| Compound | Symmetry | Method | Bulk modulus B$_0$ [GPa] |
|---|---|---|---|
| AlTi$_4$Ge$_2$AsO$_{16}$ | Pmma, #51 | DFT (r2SCAN) | 229 |
| W$_2$MoZn | P4/nmm, #129 | DFT (r2SCAN) | 209 |
| CsHf$_2$Ti$_4$GaSi$_9$Te$_2$ | Pmm2, #25 | r2SCAN+rVV10 | 98 |
| CuOsO$_4$ | I4$_1$md, #109 | DFT (r2SCAN) | 185 |